Simulation summary

Compound; Case; Method; Remark; Result
reaction Al(C2H5)2F* → Al(C2H5)2* + F* on NiAl(110); -; non-spin-polarized r2SCAN+rVV10//rev-vdW-DF2 in VASP; "the same calculation in rev-vdW-DF2 missed its lab check; these minima needn't be the lowest"; "intrinsic forward barrier from the minimum immediately before the transition state 0.565 eV; reverse barrier from the local minimum just after the transition state 0.012 eV"
amorphous indium gallium oxide with an atomic In:Ga ratio of 3:1; "O atom (bonded to 4 In; 2.44 Å from the defect) at interstitial H (charge -1; as a hydroxyl; nearest metals In at 2.6 Å, Ga at 2.6 Å, In at 2.8 Å, In at 2.8 Å and In at 3.1 Å)"; LAK on r2SCAN geometries; "such values missed their lab check; a learned potential made the glass; it may ionize in a larger cell; metals trap two of the electrons, and in HSE06 such forms are almost never as stable as charge +1; includes a lasting rearrangement of the glass"; ¹⁷O C_Q 2.67 MHz
bare Cu(111); "bis(ethylcyclopentadienyl)ruthenium adsorbed on a full inhibitor layer of acetylacetone (enol) (bound by Hacac → C5H7O2* + ½ H2; 2.7 per nm²), 1.48 nm² cell"; r2SCAN+rVV10; -; "shortest distance from the molecule's Ru to an inhibitor's H 3.04 angstrom; precursor Ru height relative to the top of the undisturbed layer (highest heavy atom) 3.3 angstrom; total Bader charge of the adsorbed molecule 0.00 e"
dissociative electron ionisation of an isolated NClBr molecule into NBr⁺, atomic chlorine and 2 outgoing electrons; -; ωB97M-V//ωB97X-D3(BJ); not checked against measurements; thermodynamic energy threshold E_thr at 0 K 12.56 eV
a-Al2O3/a-InGa3Zn2O8 interface with a nearby oxygen vacancy; 6.5 Å into the amorphous InGa3Zn2O8 from interface 2, at a site bonded to 1 Ga + 2 In + 1 Zn; r²SCAN; "one site in one model; one charge is only metastable; the glass itself may hold the carrier; a nearby site is lower; a lower state of another sort isn't counted; not converged with the cell's size; a lower structure may be missing; the same calculation in HSE06 missed its lab check"; "(+2/+1) charge transition level above the a-InGa3Zn2O8 VBM 2.51 eV; (+2/0) charge transition level above the a-InGa3Zn2O8 VBM 1.82 eV"
Na substitutional at the W site of freestanding single-layer 2H-WS2; -; HSE; such sites, shapes and spins missed their lab check; "N_↑ − N_↓ (q = +1) 0.0 μB; separation between the Na atom and its closest neighbour, S, for q = +1 2.60 angstrom; Bader partial charge on the Na atom, cell charge +1 0.81 e; N_↑ − N_↓ (q = 0) 1 μB; separation between the Na atom and its closest neighbour, S, for q = 0 2.58 angstrom; Bader partial charge on the Na atom, cell charge 0 0.81 e"
gas-phase EI fragmentation pathway SiBrI3 + e⁻ → SiI3 + Br⁺ + 2e⁻; -; B2GP-PLYP-D3(BJ)//ωB97X-D3(BJ); not checked against measurements; thermodynamic energy threshold E_thr at 0 K 15.19 eV
reaction Ru(tmm)(CO)3(g) + AlCl3(g) + 1/2 H2(g) → RuAl(s) + 2 C2H2(g) + 3 CO(g) + 3 HCl(g); tmm: trimethylenemethane; CCSD(T) with measured sublimation enthalpies and rev-vdW-DF2's formation energy of the solid; -; enthalpy change of the reaction at 298 K 7.27 eV